Formula; Space group; Case; Functional; Result
cubic CaSiO3 perovskite; -; Pd-on-Ca substitution (Pd_Ca), 1 in 8; LMBJ; "total spin moment ms of the cell 2 μ_B; max. atomic spin moment ms 1.538 μ_B"
Hf5TaFe4; P4/mmm; (110) surface, 8.8 Å film; r2SCAN; "average nearest-neighbor distance 2.624 Å; slab thickness d between the centres of the outermost atoms 6.832 Å; separation of the closest pair of atoms 2.515 Å"
Sb4TeSe3Br4; P3m1, trigonal; -; optB86b-vdW; cell volume per atom 30.6 Å^3/atom
FrSnAs; P6_3mc, hexagonal; -; BEEF-vdW; theoretical band gap 0.43 eV
BaRh2GaAs; I4mm, tetragonal; (100) face, 6.3 Å film; r2SCAN; theoretical band gap 0.00 eV
YMoN3; Cmcm; S substituting for N (3-fold site), 16.7% S; LDA; theoretical HOMO-LUMO energy gap ΔEHL 0.000 eV
Ti2MnSeS5; Cm, monoclinic; -; HSE06; net magnetic moment μ 0.33 μB per atom
Ti2Ni2Ag; P4/mbm, tetragonal; -; PBEsol; DOS near EF (about ±0.4 eV) 0.843 states/eV per atom
L21 TaCo2Al; -; Ga-on-Co substitution (Ga_Co), 1 in 16; SevenNet-l3i5 (machine-learned potential); ΔE_sub 1.14 eV
V2O3; R-3, rhombohedral; (11-20) face, 7.2 Å film; PBEsol; IP 4.37 eV
V3Mo3Si2; R32, rhombohedral; Al-on-Si substitution (Al_Si), 1 in 8; HSE06; DOS near EF (about ±0.4 eV) 0.329 states/eV per atom
Sr3PdSn3Bi2; P-62m, hexagonal; (10-10) face, 7.1 Å film; HSE06; DOS near EF (about ±0.2 eV) 0.208 states/eV per atom
Pd4S; P-42_1c, tetragonal; -; PBEsol+DMFT; "maximum dynamically screened moment of a d shell in the paramagnetic state 0.033 μ_B; largest instantaneous d-shell magnetic moment 0.713 μ_B; ratio of the quasiparticle effective mass to the band mass 1.090"
cinnabar-type HgO; -; Pd-on-Hg substitution (Pd_Hg), 1 in 12; rVV10; ΔE_sub 0.91 eV
Cu3PS4; P-43m, cubic; neutral P-site vacancy (V_P), 32-atom cell; r2SCAN; "mean radial displacement of the defect's first coordination shell (positive outward) 0.041 Å; maximum host-atom displacement 0.112 Å"
BaIr2PdGa4; R-3m, rhombohedral; neutral Ga-site vacancy (V_Ga) (13-fold site), 32-atom cell, from the pure elements; PBEsol; E_form 2.13 eV